Computed values

Within DFT (r2SCAN), marcasite-type FeP2 in Pnnm, no. 58 is found to have a mass density of 5.19 g/cm³, an E_hull (compound itself excluded from the hull) of -38 meV atom⁻¹ and a crystal binding energy relative to isolated atoms of 4.25 eV per atom. As measured, FeP2 (Pnnm) has a density of 5.12 g/cm³ (X-ray).

CaGeF6 in P42/mcm, no. 132 was studied in DFT (r2SCAN), where its mass density equals 3.89 g/cm³, its E_hull (compound itself excluded from the hull) equals 25 meV atom⁻¹ and its crystal binding energy relative to isolated atoms equals 4.68 eV per atom.

Within r²SCAN+rVV10, Cs2Rb5K2Br9 in Amm2, no. 38 is found to have a mass density of 3.08 g/cm³ and a crystal binding energy relative to isolated atoms of 3.08 eV per atom.

Zr2Ir2BiSb in P3m1, no. 156 was studied in r²SCAN+D4, where its mass density equals 11.53 g/cm³ and its E_hull (compound itself excluded from the hull) equals 2 meV atom⁻¹.

Cs2TlCrF6 in Fm-3m was studied in r²SCAN+U, where its mass density equals 5.48 g/cm³.

MoOs3Si2 in P4/mmm, no. 123 was studied in DFT (r2SCAN), where its mass density equals 14.98 g/cm³, its crystal binding energy relative to isolated atoms equals 6.81 eV per atom and its total DOS at the Fermi energy equals 0.446 per eV per atom.

Bi2InO4Cl in P4/mmm, no. 123 was studied in r²SCAN+rVV10, where its mass density equals 8.25 g/cm³, its E_hull (compound itself excluded from the hull) equals -2 meV atom⁻¹ and its crystal binding energy relative to isolated atoms equals 4.15 eV per atom.

Within r²SCAN+rVV10, Cs2NaIrF6 in Fm-3m, no. 225 is found to have a mass density of 6.06 g/cm³, an E_hull (compound itself excluded from the hull) of -21 meV atom⁻¹ and a crystal binding energy relative to isolated atoms of 4.15 eV per atom.